DFT results

| Formula | Space group | Case | Functional | Vacuum work function [eV] |
|---|---|---|---|---|
| Mg₂YIn₃ | No. 65 | (100) slab, thickness t = 9.0 Å | PBEsol | 3.86 |